{"compound": "CdAg2SiTe2Se2 (001)", "space_group": "#5", "system": "top layer half a plane of Cd, then Te, from the bulk band edges", "method": "r2SCAN+rVV10", "electron affinity χ [eV]": 4.55}
{"compound": "Ba3Bi2O6", "space_group": "I4/mmm", "system": "(100) surface, ending in Ba3Bi2O6 over Ba3Bi2O6, from the bulk band edges", "method": "DFT-HSE06", "electron affinity χ [eV]": 1.06}
{"compound": "MoLaO4 (110)", "space_group": "#15", "system": "top layer La, then O, from the bulk band edges", "method": "r2SCAN+U", "electron affinity χ [eV]": 1.97}
{"compound": "La3Ga5HfO14", "space_group": "P321", "system": "(10-10) surface, ending in O over GaO, from the bulk band edges", "method": "DFT-r2SCAN", "electron affinity χ [eV]": 2.40}
{"compound": "Zr2N2S (01-11)", "space_group": "#164", "system": "top layer N, then Zr, from the bulk band edges", "method": "DFT-r2SCAN", "electron affinity χ [eV]": 4.22}
{"compound": "Mg2CaSb2 (0001)", "space_group": "#164", "system": "top layer Mg, then Sb, from the bulk band edges", "method": "DFT-HSE06", "electron affinity χ [eV]": 2.54}
{"compound": "CsGdS2", "space_group": "R-3m", "system": "(10-11) surface, ending in half a plane of Cs over S, from the bulk band edges", "method": "DFT-HSE06", "electron affinity χ [eV]": 1.56}
{"compound": "AsS2 (-111)", "space_group": "#2", "system": "top layer AsS, then S, from the bulk band edges", "method": "r2SCAN+rVV10", "electron affinity χ [eV]": 3.93}
{"compound": "C4H8Cl2NpO3 (11-1)", "space_group": "#15", "system": "top layer Cl (out of HCl), then H, H (out of HCl) and H, from the bulk band edges", "method": "r2SCAN+rVV10", "electron affinity χ [eV]": 6.20}
{"compound": "AlMnF5 (001)", "space_group": "#63", "system": "top layer half a plane of Mn, then 2 F, from the bulk band edges", "method": "DFT-HSE06", "electron affinity χ [eV]": 2.32}
{"compound": "SnZrS3 (100)", "space_group": "#62", "system": "top layer Sn, then S (out of ZrS), S, Zr (out of ZrS) and S, from the bulk band edges", "method": "DFT-HSE06", "electron affinity χ [eV]": 3.64}
{"compound": "In2GeSe (101)", "space_group": "#122", "system": "top layer half a plane of In, then Ge, from the bulk band edges", "method": "r2SCAN+rVV10", "electron affinity χ [eV]": 4.55}
{"compound": "Ga2Cu2Se3S (110)", "space_group": "#5", "system": "top layer Se, then Ga, from the bulk band edges", "method": "DFT-HSE06", "electron affinity χ [eV]": 4.14}
{"compound": "M'-thulium orthotantalate (010)", "system": "top layer 2 O, then Tm, from the bulk band edges", "method": "DFT-r2SCAN", "remark": "4f levels left out", "electron affinity χ [eV]": 3.46}
{"compound": "Ca4As2S (101)", "space_group": "#122", "system": "top layer half a plane of As, then CaS, from the bulk band edges", "method": "DFT-r2SCAN", "electron affinity χ [eV]": 2.03}
{"compound": "WZ indium monophosphide (11-20)", "system": "top layer InP, then InP, from the bulk band edges", "experiment": "InP (F-43m): electron affinity = 4.4 eV (approximate value)", "method": "r2SCAN+rVV10", "electron affinity χ [eV]": 4.17}
{"compound": "thenardite-type silver(I) sulfate (111)", "system": "top layer Ag, then O, from the bulk band edges", "method": "DFT-r2SCAN", "electron affinity χ [eV]": 4.01}
{"compound": "Te2SeO7 (010)", "space_group": "#31", "system": "top layer O, then Se, 2 O and O, from the bulk band edges", "method": "r2SCAN+rVV10", "electron affinity χ [eV]": 4.73}
{"compound": "Zr2O(AsO4)2", "space_group": "C2/m", "system": "(100) surface, ending in ZrO3 over O, from the bulk band edges", "method": "DFT-HSE06", "electron affinity χ [eV]": 2.02}
{"compound": "barium rhenium hydride (10-12)", "space_group": "#194", "system": "top layer H, then 2 H and 2 H, from the bulk band edges", "method": "DFT-r2SCAN", "electron affinity χ [eV]": 2.61}
{"compound": "β-CuAgPO4 (010)", "system": "top layer AgCuO2, then O, from the bulk band edges", "method": "DFT-r2SCAN", "electron affinity χ [eV]": 5.77}
{"compound": "CoNa2GeO4 (011)", "space_group": "#7", "system": "top layer half a plane of Na, then O, from the bulk band edges", "method": "r2SCAN+U", "electron affinity χ [eV]": 3.09}
{"compound": "Al3LaCaO7 (100)", "space_group": "#4", "system": "top layer Ca, then half a plane of La and 2 O, from the bulk band edges", "method": "DFT-r2SCAN", "electron affinity χ [eV]": -1.42}
{"compound": "Rb2Se2 (11-20)", "space_group": "#189", "system": "top layer 2 Rb, then Rb and 6 Se, from the bulk band edges", "method": "r2SCAN+rVV10", "electron affinity χ [eV]": 1.82}